DFT results

- Ce4Si2O7S3 [I41/amd]: DFT (r2SCAN) formation energy relative to the convex hull 0.0 meV atom⁻¹, cohesive energy per atom 6.53 eV per atom, ρ_calc 5.27 g/cm³
- Ba2ScNpS6 (barium scandium neptunium sulfide) [P21/c]: r²SCAN+rVV10 magnitude of the Np spin magnetic moment with spin-orbit coupling 2.10 μB
- U-Fe-Al compound UFe4Al8 [I4/mmm]: DFT (r2SCAN) N(E_F) with SOC 0.55 per eV per atom
- Sr-Mg-Ir compound SrMg4Ir2 [P42/mnm]: DFT (r2SCAN) EFG tensor eigenvalue V_zz for Sr 2.82 ×10²¹ V/m², η of the EFG at Sr 0.19, Sr quadrupolar coupling magnitude 20.8 MHz, position of the highest-frequency peak in the strontium NQR spectrum 3.46 MHz, EFG tensor eigenvalue V_zz for Mg 1.93 ×10²¹ V/m², η of the EFG at Mg 0.36
- Sr3PtZn [P21/m]: DFT (r2SCAN) avg. Bader charge (Sr) 1.14 e, avg. Bader charge (Pt) -2.19 e, avg. Bader charge (Zn) -1.24 e
- SrCoNbO5 (strontium cobalt niobium oxide) [C2/c]: r²SCAN+U electron density-of-states effective mass 8.3 m_e, conduction-band effective DOS at 300 K 6e+20 cm^-3, CB1–CB2 separation within the CBM spin channel 0.00 eV, hole effective mass m_p* 5.9 m_e, hole DOS mass m_dh 10 m_e, 300 K effective density of valence-band states N_V 7.9e+20 cm^-3
- C4H8BF4N5 [P-1]: r²SCAN+rVV10 number of 2p electrons per carbon atom in filled states 2.3, band center ε_2p − E_VBM of occupied C states -5.36 eV, number of 1s electrons per hydrogen atom in filled states 0.6, band center ε_1s − E_VBM of occupied H states -6.32 eV, number of 2p electrons per boron atom in filled states 0.8, band center ε_2p − E_VBM of occupied B states -6.20 eV
- Na3Ca2NbSe6 (sodium calcium niobium selenide) [C2/m]: hybrid DFT (HSE06) theoretical direct gap E_g^dir 1.45 eV, theoretical E_gap with SO coupling 1.15 eV, theoretical smallest same-k valence-to-conduction gap with SOC 1.29 eV